## Cu5Sc5O13 (P1, No. 1)
r2SCAN meta-GGA results
modulus of rigidity: 62.7 GPa
Young's modulus (Y): 165 GPa
Poisson's coefficient ν: 0.32
crystal density: 4.69 g/cm³
bulk modulus: 147 GPa
A_U: 0.43

## Ti3CSe3 (P2_1/m, No. 11)
r2SCAN meta-GGA results
modulus of rigidity: 53.1 GPa
Young's modulus (Y): 125 GPa
Poisson's coefficient ν: 0.18
crystal density: 5.44 g/cm³
bulk modulus: 61.1 GPa
A_U: 0.39

## PdGeSbO6 (C2/c, No. 15)
r2SCAN meta-GGA results
modulus of rigidity: 82.3 GPa
Young's modulus (Y): 214 GPa
Poisson's coefficient ν: 0.30
crystal density: 6.73 g/cm³
bulk modulus: 167 GPa
A_U: 0.37

## ZnInAlTe3Se (P1, No. 1)
r²SCAN+rVV10 results
modulus of rigidity: 20.1 GPa
Young's modulus (Y): 50.8 GPa
Poisson's coefficient ν: 0.27
crystal density: 5.26 g/cm³
bulk modulus: 35.8 GPa
A_U: 1.0

## Zn5In2S8 (I-4m2, No. 119)
r2SCAN meta-GGA results
modulus of rigidity: 28.5 GPa
Young's modulus (Y): 73.7 GPa
Poisson's coefficient ν: 0.29
crystal density: 4.16 g/cm³
bulk modulus: 59.4 GPa
A_U: 0.94

## V2MoPt (P4/mmm)
r2SCAN meta-GGA results
modulus of rigidity: 83.6 GPa
Young's modulus (Y): 222 GPa
Poisson's coefficient ν: 0.33
crystal density: 11.3 g/cm³
bulk modulus: 214 GPa
A_U: 0.66

## Mg3IrPt2 (P4/mmm, No. 123)
r2SCAN meta-GGA results
modulus of rigidity: 37.4 GPa
Young's modulus (Y): 103 GPa
Poisson's coefficient ν: 0.38
crystal density: 12 g/cm³
bulk modulus: 143 GPa
A_U: 27

## C16H12CoN8 (P-1, No. 2)
r²SCAN+rVV10 results
modulus of rigidity: 6.7 GPa
Young's modulus (Y): 18.1 GPa
Poisson's coefficient ν: 0.35
crystal density: 1.61 g/cm³
bulk modulus: 12.3 GPa
A_U: 9.9

## Ba2PtAuAl4 (Amm2, No. 38)
r2SCAN meta-GGA results
modulus of rigidity: 30.7 GPa
Young's modulus (Y): 78.3 GPa
Poisson's coefficient ν: 0.27
crystal density: 6.45 g/cm³
bulk modulus: 56.2 GPa
A_U: 1.1

## ScMg2TiCu4 (P4/mmm, No. 123)
r2SCAN meta-GGA results
modulus of rigidity: 49.7 GPa
Young's modulus (Y): 128 GPa
Poisson's coefficient ν: 0.28
crystal density: 5.41 g/cm³
bulk modulus: 98.0 GPa
A_U: 0.88

## Ru2Zn6Ga (C2/m, No. 12)
r2SCAN meta-GGA results
modulus of rigidity: 49.9 GPa
Young's modulus (Y): 134 GPa
Poisson's coefficient ν: 0.34
crystal density: 8.91 g/cm³
bulk modulus: 137 GPa
A_U: 2.8

## Sr2Rh6As5 (I4/mmm)
r2SCAN meta-GGA results
modulus of rigidity: 38.8 GPa
Young's modulus (Y): 103 GPa
Poisson's coefficient ν: 0.32
crystal density: 7.89 g/cm³
bulk modulus: 87.8 GPa
A_U: 1.7